r²SCAN predicts that MoAl5BC3 in P3m1 (spin-paired calculation) has a shear modulus of 114 GPa and a Young's modulus (Y) of 281 GPa. r²SCAN gives marcasite ruthenium diphosphide a shear modulus of 152.5 GPa and a Young's modulus (Y) of 365 GPa. r²SCAN predicts that BaSn2P2 (barium tin phosphide) in P63/mmc (spin-paired calculation) has a shear modulus of 31 GPa and a Young's modulus (Y) of 76 GPa. GGA-PBE gives V2WReB4 (vanadium tungsten rhenium boride) in Imm2 a shear modulus of 219 GPa and a Young's modulus (Y) of 533 GPa.